{"formula": "O3 adsorbed on a (211) rhodium surface already carrying 1.7 acetylacetonate groups per square nanometer", "case": "1.78 nm² cell, acac: acetylacetonate", "xc": "RPBE//rev-vdW-DF2", "remark": "the same calculation in rev-vdW-DF2 missed its lab check on clean surfaces; an adsorbed state may be short-lived; only a state on top of the layer, and a chemisorbed one may have been missed; it may split as it lands", "energy of adsorption (negative = exothermic) [eV]": -0.32}
{"formula": "MoCl5 adsorbate on θ-TaN(0001) with 100% NH occupancy of the next N layer sites", "case": "adsorbed as the whole molecule, 1.12 per square nanometre", "xc": "rev-vdW-DF2", "remark": "not checked against measurements; an idealized termination", "adsorption energy, defined as E(adsorbate/surface) − E(surface) − E(free adsorbate) [eV]": -1.58}
{"formula": "SiCl4 adsorbed on Si-terminated PtSi(011) (axes b < a < c) precovered with 5.1 Cl per nm²", "case": "supercell area of 1.58 nm²", "xc": "optB88-vdW//rev-vdW-DF2", "remark": "the same calculation in rev-vdW-DF2 missed its lab check on clean surfaces", "energy of adsorption (negative = exothermic) [eV]": -0.38, "adsorption energy difference from the bare surface (positive if weaker) [eV]": 0.13}
{"formula": "Ru(dmpd)2 adsorbed on Ru(10-15) precovered with 5.9 O per nm²", "case": "1.69 nm² cell, dmpd: 2,4-dimethylpentadienyl", "xc": "rev-vdW-DF2", "remark": "this method missed its lab check on clean surfaces; the layer rearranges into a higher form than its reference, and a lower one may exist; the search may have missed a lower arrangement of the layer", "energy of adsorption (negative = exothermic) [eV]": -2.76}
{"formula": "HOAc on an otherwise adsorbate-free Re(0001) facet", "case": "adsorbed as the whole molecule, 0.95 per square nanometre", "xc": "r2SCAN+rVV10", "remark": "this method missed its lab check; at best metastable, as a reacted form is lower in r2SCAN+rVV10", "adsorption energy, defined as E(adsorbate/surface) − E(surface) − E(free adsorbate) [eV]": -1.11}
{"formula": "N2O adsorbed on hydroxylated rutile SnO2(110), with 4.7 terminal OH and 4.7 bridging OH per nm²", "case": "adsorbed as the whole molecule, 0.78 per square nanometre", "xc": "rev-vdW-DF2//r2SCAN+rVV10", "remark": "not checked against measurements; depends on the slab's thickness", "adsorption energy, defined as E(adsorbate/surface) − E(surface) − E(free adsorbate) [eV]": -0.22}
{"formula": "SiMe3Cl adsorbed on Cu(100), with half a layer of Cl in fourfold hollows (c(2×2))", "case": "adsorbed as the whole molecule, 0.99 per square nanometre", "xc": "r2SCAN+rVV10", "remark": "not checked against measurements", "adsorption energy, defined as E(adsorbate/surface) − E(surface) − E(free adsorbate) [eV]": -0.37}
{"formula": "Co(CO)3(NO) adsorbed on the Si-terminated CoSi2(111) surface pre-covered by 5.4 Co nm⁻²", "case": "supercell area of 1.12 nm²", "xc": "r2SCAN+rVV10//rev-vdW-DF2", "remark": "the same calculation in rev-vdW-DF2 missed its lab check on clean surfaces; may include the slab's own magnetism; an adsorbed state may be short-lived; it may split as it lands", "energy of adsorption (negative = exothermic) [eV]": -2.95}
{"formula": "H2 adsorbed on the N(CH3)2-precovered (4.3 nm⁻²), Al/Sc-terminated Al3Sc(111) surface", "case": "supercell area of 1.16 nm²", "xc": "optB88-vdW//rev-vdW-DF2", "remark": "the same calculation in rev-vdW-DF2 missed its lab check on clean surfaces", "energy of adsorption (negative = exothermic) [eV]": -0.32}
{"formula": "Si-terminated hexagonal MoSi2(10-11) with adsorbed PH3", "xc": "optB88-vdW//rev-vdW-DF2", "remark": "the same calculation in rev-vdW-DF2 missed its lab check", "energy of adsorption (negative = exothermic) [eV]": -0.95}
{"formula": "AlCl2F adsorbed on the (10-11) facet of Ni2Al3 with Al as the terminating layer", "xc": "RPBE//rev-vdW-DF2", "remark": "the same calculation in rev-vdW-DF2 missed its lab check", "energy of adsorption (negative = exothermic) [eV]": -1.92, "formation energy w.r.t. Al(s) + HCl(g) + HF(g) + H2(g) [eV]": -5.03}
{"formula": "acetic acid adsorbed on chlorinated α-Al2O3(0001), with 5.1 terminal Cl and 5.1 bridging OH per nm²", "case": "adsorbed as the whole molecule, 0.73 per square nanometre", "xc": "ωB97M-V//r2SCAN+rVV10", "remark": "not checked against measurements", "adsorption energy, defined as E(adsorbate/surface) − E(surface) − E(free adsorbate) [eV]": -1.15}
{"formula": "PH3 adsorbed on Ge(110)-(1×1)-H with monolayer H termination of the top Ge atoms", "case": "adsorbed as the whole molecule, 0.74 per square nanometre", "xc": "HSE06-D3//r2SCAN+rVV10", "remark": "not checked against measurements", "adsorption energy, defined as E(adsorbate/surface) − E(surface) − E(free adsorbate) [eV]": -0.22}
{"formula": "CH3CH2I adsorbed on Mo(110) precovered with 2.3 (Cp) per nm²", "case": "1.75 nm² cell", "xc": "optB88-vdW//rev-vdW-DF2", "remark": "the same calculation in rev-vdW-DF2 missed its lab check on clean surfaces", "energy of adsorption (negative = exothermic) [eV]": -1.36}
{"formula": "SiH2Cl2 adsorbate on a tetragonal WSi2(112) slab with Si termination and a pre-existing W adlayer of 18.5 atoms nm⁻²", "case": "supercell area of 1.24 nm²", "xc": "optB88-vdW//rev-vdW-DF2", "remark": "the same calculation in rev-vdW-DF2 missed its lab check on clean surfaces; the surface itself rearranges; an adsorbed state may be short-lived; it may split as it lands; the layer is metastable", "energy of adsorption (negative = exothermic) [eV]": -3.76}
{"formula": "adsorbed O2 on Ir(211) with preadsorbed CH2CHCH2 at 1.8 per nm²", "case": "supercell area of 1.09 nm²", "xc": "RPBE//rev-vdW-DF2", "remark": "the same calculation in rev-vdW-DF2 missed its lab check on clean surfaces", "energy of adsorption (negative = exothermic) [eV]": -1.92}